SiGe8C7 [P3m1, No. 156] by r2SCAN+rVV10 -> volume 13.7 Å³/atom